Simulation summary

Formula & Case & Theory & Calculated E$_{LUMO}$ − E$_{HOMO}$ of the thin slab before the step (surface states counted) [eV] & E$_{HOMO}$ (slab, vs. vacuum, before reaction) [eV] & pre-reaction slab LUMO (vs. vacuum) [eV] & Calculated thin-slab E$_{g}$ at the TS including surface states [eV] & Calculated final-state band gap E$_{g}$ of the thin slab (with surface states, without any gas-phase product) [eV] & E$_{HOMO}$ − E$_{vac}$ of the slab after the reaction step with any gaseous product removed [eV] \\
\hline
α-cristobalite SiO$_{2}$(101) at a hydroxyl coverage of 4.9 nm⁻² (one OH per silanol Si) & reaction O-H* + BEt3 → O-BEt2* + C2H6 (first ligand exchange), 1.63 nm² supercell & HSE06-D3(BJ)//r2SCAN+rVV10 & 7.75 & -9.19 & -1.44 & 6.40 & 6.38 & -7.63 \\